First-principles data

r2SCAN meta-GGA gives one excess Ru atom in hydrogenated a-SiCN at 21 at.% H (charge 0, mean over cells' lowest sites) (remark: not checked against measurements; the glass is a bond-switching model; the guest binds to a flaw of the glass in some cells; the glass settled further in some cells) a solution energy (against bulk Ru) of -0.10 eV and a solution energy (against a free Ru atom) of -6.38 eV.
r2SCAN meta-GGA gives orthorhombic HfO2 (space group Pbca, antipolar) (clamped to the polar phase's (101) plane at -1% biaxial strain, in its own lowest orientation) (remark: not checked against measurements) an energy relative to the polar Pca21 film of -20.2 meV per formula unit.
r2SCAN+rVV10 predicts that the reaction AcOH → OAc* + H* (by O-H scission; AcOH = acetic acid) on amorphous MoO3 with 4.1 OH/nm² (model of the native oxide on Mo) (1.46 nm² cell) (remark: one patch of a glass that a learned potential made) has a length of the new H-O bond in the product of 1.02 Å and a length of the new O-Mo bond in the product of 1.95 Å.
PBE0-D3(BJ)//ωB97X-D3(BJ) predicts that cleavage of the TaBr–O bond in gas-phase TaOBr (remark: not checked against measurements; a ground state's spin is unsure) has a bond dissociation energy at 0 K of 8.03 eV.
r2SCAN with semicore states gives an O atom (bonded to 4 In at 2.10 to 2.27 Å) in In-Ga-Zn oxide (amorphous, 3:1:2 metal atomic ratio) (defect-free, quenched sample 7) (remark: such values missed their lab check; a learned potential made the glass) a quadrupole coupling C_Q of ¹⁷O of 2.23 MHz.
r2SCAN molecular dynamics gives the recoil ejection of F from the surface of copper (111) (clean starting surface, added fluorine coverage 1.5 nm⁻²) (kick along the outward normal to the F atom, which has 3 F-Cu bonds to the surface and is outermost, 0.66 nm² cell at 0 K, one trajectory after a recoil of 4.365 eV) (remark: may be off, as the trajectory didn't conserve energy well; the fragment may still share charge with the slab where its flight was stopped) a rise of the F (at 8.25 fs) of 0.53 Å, a rise of the F (at 17.72 fs) of 1.07 Å, a rise of the F (at 27.1 fs) of 1.51 Å and a rise of the F (at 40.57 fs) of 2.04 Å.
LAK + Boltzmann transport with a constant mean free path gives tetragonal NbRu (r2SCAN structure) (remark: not checked against measurements; the lattice has imaginary phonons at 295 K in one or more functionals) a transverse orbital magnetoresistance Δρ/ρ (averaged over three axes, with field times mean free path at 100 T nm) of 0.39 %, a transverse orbital magnetoresistance Δρ/ρ (averaged over three axes, with field times mean free path at 1000 T nm) of 18 %, a longitudinal orbital magnetoresistance Δρ/ρ (averaged over three axes, with field times mean free path at 100 T nm) of 0.20 % and a longitudinal orbital magnetoresistance Δρ/ρ (averaged over three axes, with field times mean free path at 1000 T nm) of 7.2 %.
PBE0-D3(BJ) on r2SCAN+rVV10 geometries gives the reaction Si-N + CH3OH → Si-OCH3 + H-N of one molecule with one Si-N bond in amorphous hydrogenated silicon carbonitride (a-SiCN:H) containing 39 at.% hydrogen (Si36N22C28H54 model) (at one 1.77 Å bond picked as typical, with the attacked Si bonded to 1 N and 3 C, and the leaving N to 3 Si at angles of 113° and 119° to the bond) (remark: the glass is a bond-switching model) a calculated gap of the cell at Γ (before the molecule comes) of 5.49 eV, a calculated gap of the cell at Γ (with the molecule beside it, before it reacts) of 5.54 eV, a calculated gap of the cell at Γ (at the transition state) of 5.47 eV and a calculated gap of the cell at Γ (in the product) of 5.49 eV.
ωB97M-V//ωB97X-D3(BJ) predicts that the gas-phase dissociative ionization e⁻ + Mo(NCMe) → Mo⁺ + MeCN + 2 e⁻ (NCMe: acetonitrile) (remark: not checked against measurements) has a thermochemical threshold energy at 0 K of 7.49 eV.
r2SCAN+rVV10 predicts that the reaction OH(surface) + HCl(g) → Cl(surface) + H2O(g) on β-Si3N4(0001) terminated by 6.0 OH and 6.0 NH per nm², after substitution of 6.0 OH per nm² by Cl (1.50 nm² cell) (remark: not checked against measurements; the starting surface has a lower form) has a mean reaction energy (from zero up to this coverage) of 0.26 eV and a mean reaction energy (from 4.0 per nm² up to this coverage) of 0.26 eV.
transition-state theory on optB88-vdW//r2SCAN+rVV10 gives HfCl4 adsorbed on amorphous SiO2 with 4.1×10¹⁴ OH/cm² (1.45 nm² cell, gas at 10 Pa) (remark: not checked against measurements; one patch of a glass that a learned potential made; the slab has a lower form) a log10 of the equilibrium fractional coverage by the intact molecule, ignoring reactions (250 °C) of -2.1.
r2SCAN meta-GGA predicts that TiN-capped fcc Al(100) with a thin, melt-quenched cap (layer of 44 atoms per nm², mean of 2 samples, 128 Å² surface cell) (remark: a learned potential made the layer) has a mean Al-N bond length between added atoms and the substrate of 1.94 Å and a mean Al-Ti bond length between added atoms and the substrate of 2.88 Å.
RPBE gives the coincidence interface of Si-terminated NiSi2(111) with O-terminated α-quartz SiO2(0001) (matched at 7:4 surface cells, rotated by 19.1°, SiO2 strained by 2.4% and 2.4%) (remark: the same calculation in r2SCAN missed its lab check; an idealized interface; a lower structure may exist; the partner has distorted; the bare oxygen-rich face may have a lower form) a work of adhesion of 4.09 J/m² and a work of separation (each face keeping its interfacial atoms) of 4.60 J/m².
r2SCAN meta-GGA predicts that a Ga atom (bonded to 4 O; 3.93 Å from the defect) at interstitial H (charge -1; as H on metal; nearest metals Ga at 1.7 Å, Zn at 1.7 Å, Ga at 3.0 Å, In at 3.3 Å and Ga at 3.4 Å) in amorphous InGaZnO4 (remark: such values missed their lab check; a learned potential made the glass; the structure isn't a minimum in HSE06; usually not the lowest form at this charge) has a quadrupole coupling C_Q of ⁷¹Ga of 14.5 MHz and a field-gradient asymmetry η of 0.43.
DD-PBE0 on HSE06 geometries gives a vacancy of O next to a vacancy of Zn in wurtzite ZnO (space group P63mc) (charge +1, spin 1/2, about C1 symmetry, nucleus: O with 4 Zn at 1.96 to 1.98 Å, 3.02 Å from the atom with the most spin) an isotropic ¹⁷O hyperfine coupling a of -3.54 MHz, an axial ¹⁷O hyperfine coupling b (A∥ = a + 2b) of -5.55 MHz, a quadrupole coupling eQVzz/h of ¹⁷O of -0.53 MHz and a net spin on the atom (in its Voronoi cell) of 0.030 electrons.
r2SCAN meta-GGA predicts that ZrO2 in the polar orthorhombic Pca2_1 structure with Y replacing 3.12% and Ga replacing 3.12% of the cations, charge-balanced by vacancies on 1.56% of the O sites (stress-free, one quasi-random Zr30YGaO63 cell, uniform polarization reversal with the polar and spacer layers swapping roles) (remark: the same calculation in r2SCAN+rVV10 missed its lab check; real films switch at far lower fields) has an intrinsic coercive field from the path's steepest slope (forward) of 6.3 MV/cm and an intrinsic coercive field from the path's steepest slope (backward) of 4.8 MV/cm.
DFT (PBEsol) predicts that an adsorbed Si atom on the Pt termination of I4/mmm Pt2Si(101) (ideal cut, lowest-energy termination) (remark: not checked against measurements; this ideal face wouldn't be stable in equilibrium) has an effective formation energy (against the bulk, stoichiometric crystal at 300 °C) of 0.91 eV.
r2SCAN meta-GGA predicts that shear displacement of 1/2[1-10] across the (111) slip plane in AlAs (space group F-43m) (in the shuffle set, under 2% tensile biaxial strain in the plane) (remark: not checked against measurements) has a unstable stacking fault energy (relaxed only along the normal) of 1315 mJ/m², a fraction of the slip at the energy's maximum (relaxed only along the normal) of 0.5 and a greatest restoring stress (relaxed only along the normal) of 10.75 GPa.
rev-vdW-DF2 predicts that a 4-layer stack of H-MoTe2 in AbA BcB CaC AbA stacking (sites lettered from the bottom, anions in capitals) (remark: not checked against measurements) has a spacing between the facing atomic planes of layers 1 and 2 (from the bottom) of 3.440 Å, a spacing between the facing atomic planes of layers 2 and 3 (from the bottom) of 3.441 Å and a spacing between the facing atomic planes of layers 3 and 4 (from the bottom) of 3.440 Å.
LAK on r2SCAN geometries gives an In atom (bonded to 6 O; 3.75 Å from the defect) at an O vacancy holding two H (charge 0; as two H on metals; the missing O was bonded to 3 In and 1 Ga; nearest metals Ga at 1.9 Å, In at 2.2 Å, In at 2.3 Å, In at 2.5 Å and In at 3.4 Å) in amorphous In-Ga oxide (In:Ga = 2:1) (remark: such values missed their lab check, which had only other elements; a learned potential made the glass) a quadrupole coupling C_Q of ¹¹⁵In of 126 MHz.
r2SCAN-D4//ωB97X-D3(BJ) gives the gas-phase dissociative electron attachment e⁻ + InH(OEt) → InH⁻ + OEt (remark: not checked against measurements; a structure keeps a stray imaginary mode) a thermochemical threshold energy at 0 K of 1.41 eV.
transition-state theory on ωB97M-V//r2SCAN+rVV10 predicts that the reaction O-H* + HfCp(NMe2)3 → O-Hf(C5H5)(NMe2)2* + HNMe2 (HfCp(NMe2)3 = (cyclopentadienyl)tris(dimethylamido)hafnium) on amorphous Ta2O5 with 4.7×10¹⁴ OH/cm² (1.27 nm² cell, gas at 10 Pa) (remark: r2SCAN+rVV10 missed its lab check on sticking probabilities; an upper limit; no saddle was found; one patch of a glass that a learned potential made; the slab has a lower form) has a log10 of the net rate per site in s⁻¹, ignoring competing reactions (150 °C) of 4.1, a log10 of the net rate per site in s⁻¹, ignoring competing reactions (250 °C) of 4.1, a log10 of the net rate per site in s⁻¹, ignoring competing reactions (350 °C) of 4.0 and a log10 of the net rate per site in s⁻¹, ignoring competing reactions (450 °C) of 4.0.
DFT-LDA gives perovskite-phase SrTiO3 with Ca occupying 4 of the Sr sites in 8 formula units (one quasi-random cell, (001) film at 0% biaxial strain, space group Pm, pseudocubic axes a ≤ b) (remark: not checked against measurements; the perovskite cell's tilts and polarity may come from its cation order; for one orientation of the dopants; omits the quantum motion that keeps real SrTiO3 non-polar; includes local shifts around the defects) a mean polar displacement of Ti along a of 0.117 Å, a mean polar displacement of Ti along b of 0.031 Å and a mean polar displacement of Ti along c of 0.000 Å.
rev-vdW-DF2 predicts that the conversion of cyclo[CCHCHCHCH]* to cyclo[CCCHCHCH]* + H* over PtSi(011) (Si-terminated, axes chosen so that b < a < c) (remark: this method missed its lab check) has an activation barrier from the adsorbed reactant of 1.33 eV.